Q: What does r2SCAN+U give for monoclinic VCa5O6 (131) (C2/m) (VCa5O6-terminated, with VCa5O6 beneath, from the bulk band edges)?
A: The electron affinity is -0.13 eV.

Q: What does DFT-r2SCAN give for the (010) surface of ZnSiAsP (Cc) (ending in ZnAs over SiP, from the bulk band edges)?
A: The electron affinity is 3.95 eV.

Q: What does r2SCAN+U give for rhombohedral cesium nickel trifluoride (10-11) (R-3m) (CsF-terminated, with Cs beneath, from the bulk band edges)?
A: The electron affinity is 0.78 eV.

Task: estimate the DFT-HSE06 result for the (100) surface of In2AlN3 (Cmc21) (ending in In over N, from the bulk band edges).
Answer: electron affinity 3.76 eV

Task: estimate the DFT-HSE06 result for hexagonal AgCuSr2As2 (10-12) (P-6m2) (CuAs-terminated, with 2 Sr beneath, from the bulk band edges).
Answer: electron affinity 2.57 eV

Task: estimate the DFT-r2SCAN result for orthorhombic BeB2C2 (011) (Pmmn) (terminated by 2 C, with Be beneath, from the bulk band edges).
Answer: electron affinity 4.84 eV

Task: estimate the DFT-HSE06 result for orthorhombic Ga4Bi2O9 (100) (Pbam) (Bi-terminated, with GaO beneath, from the bulk band edges).
Answer: electron affinity 1.74 eV

Task: estimate the DFT-r2SCAN result for magnesia (110) (terminated by a half-occupied layer of MgO, with MgO beneath, from the bulk band edges).
Answer: electron affinity -0.12 eV
In the lab, MgO (Fm-3m) shows an electron affinity of 1 eV.

Q: What does DFT-HSE06 give for the (100) surface of Sr2IrO5 (Pnma) (ending in half a plane of O over Sr, O and SrIrO2, from the bulk band edges)?
A: The electron affinity is 3.80 eV.

Q: What does DFT-HSE06 give for the (011) surface of Rb2AgNbS4 (Fddd) (ending in Rb over S, from the bulk band edges)?
A: The electron affinity is 1.67 eV.

Task: estimate the DFT-HSE06 result for trigonal NaKSO4 (01-12) (P-3m1) (terminated by 2 O, with O beneath, from the bulk band edges).
Answer: electron affinity -0.76 eV

Task: estimate the r2SCAN+rVV10 result for monoclinic Ag2TeSeS2 (010) (Cc) (S-terminated, with Ag beneath, from the bulk band edges).
Answer: electron affinity 4.38 eV

Task: estimate the r2SCAN+rVV10 result for orthorhombic BeHg2Te3 (110) (Cmc2_1) (HgBeTe-terminated, with Te beneath, from the bulk band edges).
Answer: electron affinity 4.31 eV

Q: What does DFT-HSE06 give for triclinic NbFeF6 (01-1) (P-1) (F-terminated, with 2 F beneath, from the bulk band edges)?
A: The electron affinity is 4.09 eV.

Q: What does DFT-r2SCAN give for monoclinic SnAgF5 (110) (C2/c) (Ag-terminated, with F beneath, from the bulk band edges)?
A: The electron affinity is 5.45 eV.

Q: What does r2SCAN+rVV10 give for monoclinic Na(CH4ON2)Cl·H2O (001) (C2) (H2Cl-terminated, with N beneath, from the bulk band edges)?
A: The electron affinity is 1.25 eV.